Calculated properties

low-density a-InGaZnO4 model with ρ = 5.53 g·cm⁻³, O atom (bonded to 3 Ga at 1.84 to 1.97 Å), quenched sample no. 3, free of defects
functional: HSE06 on r²SCAN geometries
remark: such values missed their lab check; a learned potential made the glass
¹⁷O quadrupole coupling C_Q (eQV_zz/h): 4.57 MHz